hydroxylated (001) face of monoclinic-phase HfO2 bearing 7.6 bridging OH groups per square nanometer, surface Hf atom (bonded to 6 O, and to F of the adsorbate; 1.0 Å below the adsorbate-free surface's top heavy atom) beside reacted ClF3 (split into ClF2 (on Hf and O) and F (on Hf)), coverage 0.95 per nm² by HSE06 ΔSCF on r2SCAN+rVV10 geometries (remark: its lab check passed, but had no case like this; its calibration, in a metal, may not carry over; other products may be lower; less sure for a transition metal in a compound) -> BE(Hf 4f7/2) relative to E_vac of the surface prior to adsorption (single-line experimental calibration) 21.24 eV
the reaction SiHCl3* → SiHCl2* + Cl* on Si-terminated Mo3Si(110) precovered with 3.7 N(CH3)2 per nm², 1.35 nm² cell by harmonic transition-state theory on RPBE//rev-vdW-DF2 (remark: the layer rearranges into a higher form than its reference, and a lower one may exist; the barrier may be too high, as the path starts above the reactants' lowest state; the search may have missed a lower arrangement of the layer; a lower path may have been missed; DFT didn't follow the whole path) -> log10 of the reverse rate constant in s⁻¹ at 300 °C, per site at unit coverages -2.4